In4GaAlN6 in P3m1, neutral Al self-interstitial (Al(i)), 36-atom host supercell | GGA-PBEsol | calculated width of the largest electronic gap close to EF: 0.529 eV | calculated HOMO-LUMO energy gap ΔEHL: 0.000 eV
GeSn3O8 in P3 | GGA-PBE | average volume per atom: 22.9 A^3/atom
alpha-Zr in P63/mmc, (11-20) surface, 6.4 Å film | r2SCAN+rVV10 (remark: doubtful: it includes the strain energy of another functional's geometry) | surface formation energy: 1.97 J/m2 [observed: Zr (α (hcp), P63/mmc): mean surface energy = 1.9 J/m²]
MoTe4Br in P-1, two-dimensional (2D) nanosheet, 2-layer-thick film | r2SCAN+D3(BJ) | cleaving energy: 0.34 J/m2
Fe2CoNi in P4/mmm | DFT-LDA | net magnetic moment μ: 1.16 μB per atom
cuprous oxide in Cmme, neutral missing Cu atom (v(Cu)) (site 2 of 2), (110)-oriented, in-plane biaxial strain of +2.4%, supercell size 24 atoms | GGA-PBE | calculated width of the largest electronic gap close to EF: 0.547 eV | calculated HOMO-LUMO energy gap ΔEHL: 0.000 eV [observed: undoped Cu2O (cuprite, Pn-3m): band gap = 2.2 eV]
Pb2SnSe3 (100) in Immm, 4.3 Å slab | r²SCAN | surface formation energy: 0.19 J/m2
MoW2Al in Imm2 | r2SCAN+rVV10 (remark: doubtful: it includes the strain energy of another functional's geometry) | excess enthalpy over a mechanical mixture of Immm Mo3Al and Immm W3Al: 8.582 meV per atom
NbWMo, (010) film, about 9 Å thick (on the ordered crystal's own axes), with Ta for the outermost Mo | GGA-PBE | work function φ: 4.68 eV
ZrTa5C6 in P-3m1, neutral missing C atom (v(C)) (site 2 of 3), 36-atom host supercell | GGA-PBE | average outward breathing displacement of the defect's nearest neighbours: 0.108 angstrom | largest host-atom relaxation distance: 0.117 angstrom
Sn2CGe in R3m, (11-20) surface, 6.0 Å film | GGA-PBEsol (remark: doubtful: it includes the strain energy of another functional's geometry) | surface formation energy: 0.45 J/m2
LiMg2Mn3O8 in R3m | GGA-PBEsol | lattice parameter a: 5.728 angstrom | unit-cell edge length c: 14.51 angstrom | crystallographic density Dx: 4.210 g/cm3 | mean NN distance: 1.920 angstrom | mean interatomic distance between magnesium and its 4 nearest neighbouring atoms: 1.993 angstrom